compound, space group, system, theory, remark, result, lab value
beta-MoGe2, I4/mmm, "Si substituting for Ge, 1 in 18", HSE, -, energy of substitution -0.4 eV, -
C40 TaSi2, -, "Au at the Ta position, 5.56% Au doping", r²SCAN, -, unit cell dimension a 4.772 Å; lattice parameter c 6.592 Å; mean distance between the dopant and its 10 nearest neighbours 2.772 Å; atomic volume change ΔΩ/Ω0 0.369 %, -
ordered W0.8Mo0.2S1.4Se0.6, Cm, "ultrathin sheet, 1-layer-thick film", HSE06+D3(BJ), doubtful, ionization potential (IP) 6.0 eV, -
Ti2Zr2MoC5, R3m, "neutral antisite Ti on the Zr sublattice (site 1 of 2), supercell of 40 atoms", GGA-PBEsol, -, electronic density of states near the Fermi level (within about 0.4 eV) 0.266 states/eV per atom, -
MgSeO3, Pnma, "P at the O position (site 2 of 2), 1/24 substitution", vdW-DF, -, net spin magnetisation per cell 1 μB; largest atomic spin magnetic moment 0.616 μB, -
BaIrO3, C2/c, "Sc at the Ba position (10-fold site), 1/6 substitution", TM, doubtful: it includes the strain energy of another functional's geometry, energy of substitution 0.0 eV, -
Sc5Sn3, P63/mcm, -, r²SCAN, -, electronic density of states near the Fermi level (within about 0.4 eV) 0.668 states/eV per atom, -
MgSnN2, I-42d, "(110) surface, 6.8 Å film", TPSS, -, conduction band minimum below the vacuum level 4.1 eV, -
Li2MgIr, P-43m, "Mn at the Mg position (next to 4 Ir, 4 Li and 6 Mg), 1/8 substitution", DFT-LDA, -, electronic density of states near the Fermi level (within about 0.4 eV) 0.394 states/eV per atom; spin polarization around the Fermi energy 10.03 %; net spin magnetisation per cell 3.754 μB; largest atomic spin magnetic moment 3.249 μB, -
Pb2InGa3O8, R-3m, -, GGA-PBEsol, -, atomic volume 13 Å³ per atom, -
HfWTi2O8 (100), Cmmm, film thickness 9.9 Å, HSE, "doubtful: the cells may differ in a second way, such as a distortion that only some of them made, so their differences needn't come from the stated change", WF 4.5 eV, -
ordered Al0.5Ga0.5GeS3, P312, -, M06-SX, -, strong-absorption onset (α = 10 μm⁻¹) 3.308 eV; reflectance R at λ = 589 nm 21.91 %; refractive index n (λ = 589 nm) 2.760; optical constant k at λ = 589 nm 0.000; refractive index n (λ = 193 nm) 2.941; optical constant k at λ = 193 nm 1.616, -
Ti2MoAl5, P4/mmm, "Nb at the Ti position (site 2 of 2), 1/8 substitution", r2SCAN+SOC, -, energy of substitution 0.3 eV, -
CoB, I41/amd, -, SOGGA, -, electronic density of states near the Fermi level (within about 0.2 eV) 0.724 states/eV per atom, -
Mn5Si3-type Zr5Si3, P63/mcm, "Ca at the Zr position (15-fold site), 1/20 substitution", SOGGA11, -, electronic density of states near the Fermi level (within about 0.4 eV) 0.535 states/eV per atom, -
NiPt, P3m1, -, PBEsol+DMFT, -, calculated band gap Eg 0.0 eV, "Pt0.5Ni0.5 (alloy, disordered fcc, Fm-3m): band gap 0 eV (a metal, no gap)"